Computed values

With r²SCAN + spin-orbit coupling, we obtain for NaMg4V3O12 (I-42d) a magnitude of the valence-band spin splitting of 3 meV, a spin-splitting parameter α of the valence band of 0.08 eV Å and a conduction-band spin splitting of 0.00 meV. With r²SCAN+rVV10, we obtain for Sn-119 Mossbauer data on Rb2SnAsH (P21/m) a Sn isomer shift relative to CaSnO3 or SnO2 of 2.18 mm/s, a ΔEQ(Sn) of 1.51 mm/s, a Vzz(Sn) of -18.1 ×10²¹ V/m² and a η of the EFG at Sn of 0.16. Calculations on CsCdTiCl6 (C2) with r²SCAN+U+rVV10 yield a cell volume per atom of 32.1 A^3/atom. With r²SCAN+rVV10, we obtain for Rb2NaTaSe4 (Fddd) a Vzz(Rb) of 4.25 ×10²¹ V/m², a η of the EFG at Rb of 0.81, an absolute value of the nuclear quadrupole coupling constant of rubidium of 13.7 MHz, a position of the highest-frequency peak in the rubidium NQR spectrum of 7.57 MHz, a Vzz(Na) of -1.20 ×10²¹ V/m² and a η of the EFG at Na of 0.19.